A Ga atom (neighbours O at 1.84, 1.90, 1.96, 2.00 and 2.07 Å; nearest metal Zn at 2.94 Å; 2.48 Å from the defect) at interstitial H (charge +1; as a hydroxyl; nearest metals Ga at 2.5 Å, Zn at 2.6 Å, Zn at 2.7 Å, In at 2.7 Å and Zn at 3.1 Å) in InGaZnO₄ with an amorphous structure was studied in HSE06 ΔSCF on r2SCAN geometries (remark: not checked against measurements; a learned potential made the glass; without the cell's charged background, about 0.2 eV higher per unit of positive charge), where its Ga 2p core-level shift (CLS) from the mean Ga binding energy in the pristine film equals 0.18 eV.